DFT results

Crystal	Symmetry	Theory	ΔEf [eV/atom]
Ag7Au5	C2/m	r2SCAN meta-GGA	0.0
La2NiGa4Sn2	I4/mmm	r2SCAN meta-GGA	-0.5